Simulation summary

Task: estimate the r2SCAN+rVV10//rev-vdW-DF2 result for the reaction MoH2(EtCp)2* → MoH2(cyclo[C(CHCH3)CHCHCHCH])(EtCp)* + H* on Mo(110) precovered with 9.1 NH per nm² (1.75 nm² cell) (remark: the same calculation in rev-vdW-DF2 missed its lab check on clean surfaces' barriers; the layer rearranges into a higher form than its reference, and a lower one may exist; an adsorbate's ring lies on the surface, and has nearly left its metal; the layer has a lower arrangement that the search missed).
Answer: energy barrier for the surface reaction from the adsorbed initial state 0.53 eV

Q: What does rev-vdW-DF2 give for the reaction Ru(EtCp)2* → Ru(cyclo[C(CHCH3)CHCHCHCH])(EtCp)* + H* on Al-terminated RuAl(100) precovered with 2.5 CH3 per nm² (in-plane cell area 1.61 nm²) (remark: this method missed its lab check on clean surfaces' barriers)?
A: The energy barrier for the surface reaction from the adsorbed initial state is 1.30 eV and the change in apparent activation energy relative to the clean surface, both measured from the gas phase is -0.20 eV.

Q: What does rev-vdW-DF2 give for the decomposition of surface-bound CH<sub>3</sub> to surface-bound CH<sub>2</sub> and hydrogen adatom on Ir(100) (remark: this method missed its lab check)?
A: The energy barrier for the surface reaction from the adsorbed initial state is 0.13 eV.

Task: estimate the RPBE//rev-vdW-DF2 result for the reaction Rh(Me-amd)(CO)2* → Rh(Me-amd)(CO)* + CO* on Rh(111) precovered with 10.2 O per nm² (1.57 nm² cell, Me-amd: N,N'-dimethylacetamidinate) (remark: the reactant is unbound in this method, so this means little; the top lies below the separated reactants or products).
Answer: energy barrier for the surface reaction from the adsorbed initial state -0.46 eV

Q: What does optB88-vdW//rev-vdW-DF2 give for the reaction Ru(cymene)(chd)* → Ru(cymene)* + chd* on Ru(10-15) precovered with 0.6 cymene per nm² (1.69 nm² cell, chd: 1,3-cyclohexadiene, cymene: p-cymene) (remark: the same calculation in rev-vdW-DF2 missed its lab check on clean surfaces' barriers; an adsorbate's ring lies on the surface, and has nearly left its metal; it may split as it lands; the barrier may be far too high, as the path may not begin at the reactant's lowest pose; the layer rearranges into a higher form than its reference, and a lower one may exist; close to its periodic image, so may depend on the cell's size; the search may have missed a lower arrangement of the layer)?
A: The energy barrier for the surface reaction from the adsorbed initial state is 0.99 eV.

Task: estimate the r2SCAN+rVV10//rev-vdW-DF2 result for the reaction Al(CH3)2(Cp)* → Al(CH3)(Cp)* + CH3* on Al/Cu-terminated θ-CuAl2(101) (remark: the same calculation in rev-vdW-DF2 missed its lab check).
Answer: energy barrier for the surface reaction from the adsorbed initial state 0.13 eV and TS energy vs. gas-phase reactant -1.32 eV

Q: What does r2SCAN+rVV10//rev-vdW-DF2 give for F atom transfer from adsorbed AlF<sub>3</sub> to the Al-terminated NiAl(100) surface, leaving AlF<sub>2</sub>* (remark: the same calculation in rev-vdW-DF2 missed its lab check)?
A: The energy barrier for the surface reaction from the adsorbed initial state is 0.59 eV and the TS energy vs. gas-phase reactant is -2.52 eV.

Q: What does rev-vdW-DF2 give for Si<sub>3</sub>H<sub>8</sub>* ⟶ SiH<sub>3</sub>SiH<sub>2</sub>* + SiH<sub>3</sub>* on Ni/Si-terminated NiSi(111) with a Cp areal density of 1.9 per nm² (in-plane cell area 1.54 nm²) (remark: this method missed its lab check on clean surfaces' barriers)?
A: The energy barrier for the surface reaction from the adsorbed initial state is 0.76 eV, the reverse barrier referenced to the products adsorbed separately is 2.28 eV and the TS energy vs. gas-phase reactant is 0.16 eV.